Computed values

Sc3Al2InN6 [Cm] was studied in PBEsol, where its mixing enthalpy with respect to C2/m ScInN2 and C2/m ScAlN2 equals 24.98 meV/atom and its hole effective mass mh* harmonically averaged over directions equals 0.569 m_e.